Simulation summary

| Formula | Space group | System | Theory | Remark | Result |
|---|---|---|---|---|---|
| orthorhombic ZrSi2O6 | C222 | - | GGA-PBE | doubtful | hole mass (harmonic mean over directions) 2.014 m_e |
| orthorhombic Cd2Ca2SbAsI2 | Fmm2 | +1.2% [001]/[100] shear strain | PBE0@PBE | - | computed smallest direct gap 2.645 eV |
| trigonal RuRe | P3m1 | biaxially strained by +3% in the (0001) plane, cell otherwise fixed | GGA-PBEsol | - | density of states within about 0.2 eV of the Fermi level 0.791 states/eV per atom; energy relative to the unstrained cell 62.34 meV/atom; mean in-plane stress, positive in tension 22.29 GPa |
| Ba3Y2S6 | I4/mmm | +3.38% shear strain between [100] and [001] | GGA-PBE | - | energy relative to the unstrained cell 1.172 meV/atom; shear stress 0.370 GPa |
| BaAlGe | P-6m2 | - | PBE+D3(BJ) | - | volume 27.7 Å³/atom |
| InSe | - | 2D form, uniaxially strained in-plane by -1.6%, normal to a shortest lattice vector | HSE06@PBE | - | computed band gap 2.12 eV |
| monoclinic ordered Ga0.75Al0.25Sb0.25As0.75 | Pm | - | GFN1-xTB (tight binding) | - | elastic Debye temperature 265.4 K |
| monoclinic Ni3CoGe4 | Pm | biaxially strained by -3.6% in the (001) plane, cell otherwise fixed | GGA-PBEsol | - | computed band gap 0.00 eV |